{"formula": "Ga2BAs3", "sg": "Imm2", "xc": "AFQMC", "energy of cohesion [eV per atom]": 3.690}
{"formula": "stannite-type Cu2HgSe4Sn", "case": "[001]–[110] shear strain: +4.5%", "xc": "DFT-LDA", "ΔE vs. the undeformed cell [meV per atom]": 4.690, "shear stress τ [GPa]": 1.411}
{"formula": "TiS", "sg": "P63/mmc", "case": "-1.2% uniaxial strain along [1-100]", "xc": "HSE06 hybrid DFT", "calculated band-gap energy [eV]": 0.00}
{"formula": "AsBiGaIn", "sg": "No. 156", "case": "lattice parameters set to InGaPBi values", "xc": "HSE06 hybrid DFT", "lowest zone-centre optic mode frequency (negative when imaginary) [1/cm]": 30.73}
{"formula": "A15 Cr3Ge", "xc": "r2SCAN meta-GGA", "average volume per atom [A^3/atom]": 11.7}
{"formula": "Pb5S3Se2", "sg": "No. 166", "xc": "HSE06 hybrid DFT", "formation enthalpy [eV per atom]": -0.58}
{"formula": "MgHg3S2Te2", "sg": "Pm", "xc": "r2SCAN meta-GGA", "lowest zone-centre optic mode frequency (negative when imaginary) [1/cm]": 12.20}
{"formula": "intermetallic MoIr2CuAl4", "sg": "No. 99", "xc": "vdW-DF-C09", "near-Fermi-level density of states (DOS, window half-width ≈ 0.2 eV) [states/eV per atom]": 0.559, "maximum local spin moment [μ_B]": 0.000}
{"formula": "Gd3HfO", "sg": "P-4m2", "xc": "HSE06 hybrid DFT", "maximum local spin moment [μ_B]": 7.152}
{"formula": "InGaAlP3 (indium gallium aluminum phosphide)", "sg": "No. 9", "xc": "r2SCAN meta-GGA", "remark": "without LO-TO splitting", "maximum zone-center phonon frequency (no LO-TO splitting) [1/cm]": 436}
{"formula": "Ta5Pt", "sg": "Cmmm", "xc": "HSE06 hybrid DFT", "average volume per atom [A^3/atom]": 17.4}
{"formula": "Hf2SSe5Ti", "sg": "No. 8", "case": "at 3 GPa", "xc": "HSE06+D3(BJ)", "calculated band-gap energy [eV]": 0.15}